Calculated properties

Compound & Case & Theory & Remark & Result \\
\hline
amorphous SiO$_{2}$ film surface with an areal OH density of 4.1/nm² & reaction O-H* + MoOCl4 → O-MoOCl3* + HCl at a full inhibitor layer of bis(dimethylamino)dimethylsilane (bound by SiMe2(NMe2)2 + H* → SiC4H12N* + C2H7N; 2.1 per nm²), less one molecule per cell,, supercell area 1.45 nm², p$_{gas}$ = 10 Pa & transition-state theory on r²SCAN+rVV10 & not checked against measurements; one patch of a glass that a learned potential made; the adsorbed precursor is ionized, so this holds only at about one per cell; the reference layer relaxed to a lower form; the slab has a lower form; with estimated vibrations & activation energy of the reaction from the adsorbed state, from the local Arrhenius slope at 400 °C 0.80 eV; lg(A/s⁻¹) for the forward reaction of the adsorbed reactant, T = 400 °C 12.9; log10 of the forward rate constant from the adsorbed state (s⁻¹) at 400 °C 6.9 \\
Ru (0001), bare & reaction RuO4 → RuO3* + O* at a full inhibitor layer of 3-hexyne (bound by hexyne → C6H9* + ½ H2; 3.2 per nm²), supercell area 1.57 nm², p$_{gas}$ = 10 Pa & transition-state theory on rev-vdW-DF2//r²SCAN+rVV10 & not checked against measurements; from a constrained structure, not a true saddle; its electronic state is in doubt; the adsorbed precursor is ionized, so this holds only at about one per cell; the top may be a constrained point on the way into the layer; with estimated vibrations & activation energy of the reaction from the adsorbed state, from the local Arrhenius slope at 250 °C 0.31 eV; log10 of the forward rate constant from the adsorbed state (s⁻¹) at 250 °C 8.7 \\
amorphous Si$_{3}$N$_{4}$ surface with 4.3 NH$_{2}$ nm⁻² and 4.3 NH nm⁻² & reaction N-H* + HfCl4 → N-HfCl3* + HCl at a full inhibitor layer of methanesulfonic acid (bound by MeSO3H + NH2* → CH3SO3* + NH3; 3.4 per nm²), less one molecule per cell,, supercell area 1.16 nm², p$_{gas}$ = 10 Pa & transition-state theory on r²SCAN+rVV10 & not checked against measurements; an unconfirmed saddle; its edge-sharing tetrahedra may be unusually reactive; one patch of a glass that a learned potential made; the slab has a lower form; with estimated vibrations & activation energy of the reaction from the adsorbed state, from the local Arrhenius slope at 250 °C 1.14 eV; lg(A/s⁻¹) for the forward reaction of the adsorbed reactant, T = 250 °C 13.1; log10 of the forward rate constant from the adsorbed state (s⁻¹) at 250 °C 2.1; log10 of the back-reaction rate constant in s⁻¹ at 250 °C 8.5; log10 of the reactive uptake coefficient at 250 °C -4.1 \\
AlN(0001) with 0.75 ML NH$_{2}$ + 0.25 ML NH$_{3}$ on the surface Al atoms & reaction Ru(PhEt)(Et-chd) → Ru(PhEt)* + Et-chd (Ru(PhEt)(Et-chd) = (1-ethyl-1,4-cyclohexadiene)(ethylbenzene)ruthenium), supercell area 1.00 nm², p$_{gas}$ = 10 Pa & transition-state theory on optB88-vdW//r²SCAN+rVV10 & r2SCAN+rVV10 missed its lab check on sticking probabilities; a lower path may exist; an upper limit; crowded by its periodic images; from a constrained structure, not a true saddle; the polar slab has an unscreened field; with estimated vibrations & activation energy of the reaction from the adsorbed state, from the local Arrhenius slope at 250 °C 2.16 eV; log10 of the forward rate constant from the adsorbed state (s⁻¹) at 250 °C -10.3 \\
amorphous TiO$_{2}$ film surface with an areal OH density of 4.1/nm² & reaction O-H* + MoO2Cl2 → O-MoO2Cl* + HCl at a full inhibitor layer of acetic acid (bound by AcOH + OH* → C2H3O2* + H2O; 4.1 per nm²), less one molecule per cell,, supercell area 1.46 nm², p$_{gas}$ = 10 Pa & transition-state theory on rev-vdW-DF2//r²SCAN+rVV10 & not checked against measurements; one patch of a glass that a learned potential made; with estimated vibrations & activation energy of the reaction from the adsorbed state, from the local Arrhenius slope at 400 °C 0.62 eV; log10 of the forward rate constant from the adsorbed state (s⁻¹) at 400 °C 8.6; log10 of the back-reaction rate constant in s⁻¹ at 400 °C 9.2; log10 of the reactive uptake coefficient at 400 °C -3.7 \\
W (110), bare & reaction Hf(OiPr)4 → Hf(OiPr)3* + OiPr* (Hf(OiPr)4 = tetraisopropoxohafnium) at a full inhibitor layer of acetylacetone (enol) (bound by Hacac → C5H7O2* + ½ H2; 2.7 per nm²), less one molecule per cell,, supercell area 1.48 nm², p$_{gas}$ = 10 Pa & transition-state theory on rev-vdW-DF2//r²SCAN+rVV10 & not checked against measurements; a higher saddle may lie on the way; from a constrained structure, not a true saddle; with estimated vibrations & activation energy of the reaction from the adsorbed state, from the local Arrhenius slope at 250 °C 0.21 eV; log10 of the forward rate constant from the adsorbed state (s⁻¹) at 250 °C 11.0; log10 of the back-reaction rate constant in s⁻¹ at 250 °C 10.5; log10 of the forward turnover frequency in s⁻¹ at 250 °C, neglecting the reverse reaction 2.0 \\
Co(0001), with a full layer of H in fcc hollows & reaction H2 → H* + H*, 0.84 nm² cell, gas at 10 Pa & transition-state theory on r²SCAN+rVV10 & this method missed its lab check on barriers & activation energy of the reaction from the adsorbed state, from the local Arrhenius slope at 250 °C 1.17 eV; lg(A/s⁻¹) for the forward reaction of the adsorbed reactant, T = 250 °C 9.1; log10 of the forward rate constant from the adsorbed state (s⁻¹) at 250 °C -2.2; log10 of the back-reaction rate constant in s⁻¹ at 250 °C 12.7; log10 of the reactive uptake coefficient at 250 °C -14.1 \\
Mo (110), bare & reaction Hf(OiPr)4 → C12H27HfO4* + H* (by C-H scission; Hf(OiPr)4 = tetraisopropoxohafnium), supercell area 1.54 nm², p$_{gas}$ = 10 Pa & transition-state theory on r²SCAN+rVV10 & this method missed its lab check on sticking probabilities; with estimated vibrations & activation energy of the reaction from the adsorbed state, from the local Arrhenius slope at 250 °C 0.47 eV; lg(A/s⁻¹) for the forward reaction of the adsorbed reactant, T = 250 °C 12.6; log10 of the forward rate constant from the adsorbed state (s⁻¹) at 250 °C 8.1; log10 of the back-reaction rate constant in s⁻¹ at 250 °C 0.3; log10 of the reactive uptake coefficient at 250 °C 0.0 \\
amorphous Al$_{2}$O$_{3}$ film surface with an areal OH density of 7.2/nm² & reaction [C4H9O3P]H* + HfCl4 → [C4H9O3P]HfCl3* + HCl at a full inhibitor layer of butylphosphonic acid (bound by BuPO3H2 + OH* → PC4H10O3* + H2O; 5.4 per nm²), less one molecule per cell,, supercell area 1.11 nm², p$_{gas}$ = 10 Pa & transition-state theory on rev-vdW-DF2//r²SCAN+rVV10 & not checked against measurements; one patch of a glass that a learned potential made; the reference layer relaxed to a lower form; the slab has a lower form; with estimated vibrations & activation energy of the reaction from the adsorbed state, from the local Arrhenius slope at 250 °C 0.61 eV; log10 of the forward rate constant from the adsorbed state (s⁻¹) at 250 °C 7.2; log10 of the reactive uptake coefficient at 250 °C -3.8 \\
bare (100) face of TiN & reaction WF6 → WF5* + F*, supercell area 1.16 nm², p$_{gas}$ = 10 Pa & transition-state theory on rev-vdW-DF2//r²SCAN+rVV10 & this method missed its lab check on sticking probabilities; the path was followed in a higher electronic state & activation energy of the reaction from the adsorbed state, from the local Arrhenius slope at 250 °C 0.58 eV; log10 of the forward rate constant from the adsorbed state (s⁻¹) at 250 °C 7.6; log10 of the back-reaction rate constant in s⁻¹ at 250 °C -4.5; log10 of the reactive uptake coefficient at 250 °C 0.0 \\
amorphous HfO2 with 6.7 OH per nm² & reaction MoF6 → MoF5* + F* (with one of the surface's O pulled off it and onto the Mo in the product's settled form), 1.19 nm² cell, gas at 10 Pa & transition-state theory on rev-vdW-DF2//r²SCAN+rVV10 & this method missed its lab check on sticking probabilities; a higher saddle may lie on the way; includes a rearrangement of the surface; one patch of a glass that a learned potential made; other bonds change too & activation energy of the reaction from the adsorbed state, from the local Arrhenius slope at 250 °C 0.45 eV; log10 of the forward rate constant from the adsorbed state (s⁻¹) at 250 °C 8.0 \\
amorphous MoO3 with 4.1 OH per nm² (a model of molybdenum's native oxide) & reaction [C2H3O2]* + HfCl4 → Cl* + [C2H3O2]HfCl3* at a full inhibitor layer of acetic acid (bound by AcOH + OH* → C2H3O2* + H2O; 4.1 per nm²), 1.46 nm² cell, gas at 10 Pa & transition-state theory on ωB97M-V//r²SCAN+rVV10 & not checked against measurements; a lower path may exist; a structure isn't fully relaxed; from a constrained structure, not a true saddle; one patch of a glass that a learned potential made; other bonds change too; the reference layer relaxed to a lower form; with estimated vibrations & activation energy of the reaction from the adsorbed state, from the local Arrhenius slope at 250 °C 0.86 eV; log10 of the forward rate constant from the adsorbed state (s⁻¹) at 250 °C 4.8; log10 of the forward turnover frequency in s⁻¹ at 250 °C, neglecting the reverse reaction 3.4 \\
Si(100)-(2×1) with two H per dimer, one on each dimer atom & reaction Si-H* + Ru(C6H6)(chd) → Si-Ru(chd)(C6H6·H)* (Ru(C6H6)(chd) = (benzene)(1,3-cyclohexadiene)ruthenium), supercell area 1.18 nm², p$_{gas}$ = 10 Pa & transition-state theory on HSE06-D3(BJ)//r²SCAN+rVV10 & r2SCAN+rVV10 missed its lab check on sticking probabilities; a higher saddle may lie on the way; a lower path may exist; an unconfirmed saddle & activation energy of the reaction from the adsorbed state, from the local Arrhenius slope at 250 °C 0.82 eV; log10 of the forward rate constant from the adsorbed state (s⁻¹) at 250 °C 4.8; log10 of the back-reaction rate constant in s⁻¹ at 250 °C 6.7; log10 of the forward turnover frequency in s⁻¹ at 250 °C, neglecting the reverse reaction -2.5 \\
bare Cu(111) & reaction Ru(tmm)(CO)3 → Ru(tmm)(CO)2* + CO* (Ru(tmm)(CO)3 = tricarbonyl(trimethylenemethane)ruthenium) at a full inhibitor layer of diethyl sulfide (bound by Et2S → C4H9S* + ½ H2; 2.7 per nm²), less one molecule per cell,, 1.48 nm² cell, gas at 10 Pa & transition-state theory on r²SCAN+rVV10 & not checked against measurements; the inhibitors move aside, over an unknown barrier; with estimated vibrations & activation energy of the reaction from the adsorbed state, from the local Arrhenius slope at 250 °C 0.37 eV; lg(A/s⁻¹) for the forward reaction of the adsorbed reactant, T = 250 °C 13.1; log10 of the forward rate constant from the adsorbed state (s⁻¹) at 250 °C 9.5; log10 of the back-reaction rate constant in s⁻¹ at 250 °C 7.8; log10 of the forward turnover frequency in s⁻¹ at 250 °C, neglecting the reverse reaction 4.1 \\
amorphous Ta$_{2}$O$_{5}$ film surface with an areal OH density of 4.7/nm² & reaction O-H* + HfCl4 → O-HfCl3* + HCl at a full inhibitor layer of trimethoxy(propyl)silane (bound by Si(nPr)(OMe)3 + H* → SiC5H13O2* + CH4O; 1.6 per nm²), supercell area 1.27 nm², p$_{gas}$ = 10 Pa & transition-state theory on optB88-vdW//r²SCAN+rVV10 & not checked against measurements; one patch of a glass that a learned potential made; the slab has a lower form; with estimated vibrations & activation energy of the reaction from the adsorbed state, from the local Arrhenius slope at 250 °C 0.69 eV; log10 of the forward rate constant from the adsorbed state (s⁻¹) at 250 °C 6.5; log10 of the back-reaction rate constant in s⁻¹ at 250 °C 9.3; k$_{B}$ T² d ln k$_{des}$/dT for the gaseous product at 250 °C 0.36 eV; log10 of the rate coefficient for desorption of the gaseous product in s⁻¹ at 250 °C 12.0; log10 of the reactive uptake coefficient at 250 °C 0.0 \\